AlB₄P₃As₂ in R3m, rhombohedral, neutral Al vacancy, 70-atom cell, from the pure elements | MACE-MPA-0 (machine-learned potential) | formation energy: -0.21 eV
cesium tin chloride Cs₂SnCl₆ in P3̄m1, trigonal, neutral native Sn interstitial, 27-atom cell, from the pure elements | r2SCAN meta-GGA | formation energy: 0.36 eV
Rb-K-Au-Bi compound Rb₂KAu₃Bi₂ in R3̄m, rhombohedral, neutral native Au interstitial, 32-atom cell, from the pure elements | HSE06 hybrid DFT (remark: doubtful: it includes the strain energy of another functional's geometry) | formation energy: 1.50 eV
scandium platinum phosphide ScPt₅P in P4/mmm, tetragonal, neutral Sc on the Pt site (11-fold site), 28-atom cell, from the pure elements | PET-MAD-S 1.6 (machine-learned potential) | formation energy: -1.31 eV
La2AgIr3Ge4 in C222, neutral La interstitial, 30-atom cell, from the pure elements | BEEF-vdW (remark: doubtful: it includes the strain energy of another functional's geometry) | formation energy: 4.46 eV
La5Ag2In in I4/mcm, neutral In vacancy, 32-atom cell, from the pure elements | r2SCAN meta-GGA | formation energy: 2.41 eV
barium calcium nitride BaCaN₄ in C2, monoclinic, neutral Ca vacancy, 24-atom cell, from the pure elements | OFR2 (remark: doubtful: it includes the strain energy of another functional's geometry) | formation energy: 3.02 eV
Hf₃SSeTe₄ in P3m1, trigonal, neutral Te vacancy (site 3 of 4), 36-atom cell, from the pure elements | OFR2 (remark: doubtful: it includes the strain energy of another functional's geometry) | formation energy: 3.35 eV
Pt₇PdGe₃Si₅ in Pm, monoclinic, neutral Si vacancy (site 3 of 5), 32-atom cell, from the pure elements | MS-PBEl (remark: doubtful: it includes the strain energy of another functional's geometry) | formation energy: 1.31 eV
NaGeP in P3m1, trigonal, neutral Ge vacancy, 72-atom cell, from the pure elements | r2SCAN meta-GGA | formation energy: 2.66 eV
La-Ti-Ir compound LaTi₂Ir₂ in I4/mmm, tetragonal, neutral native Ti interstitial, 25-atom cell, from the pure elements | r2SCAN meta-GGA | formation energy: 1.94 eV
calcium iridium boride Ca₃Ir₂B in C2/c, monoclinic, neutral B vacancy, 24-atom cell, from the pure elements | r2SCAN-L (remark: doubtful: it includes the strain energy of another functional's geometry) | formation energy: 1.26 eV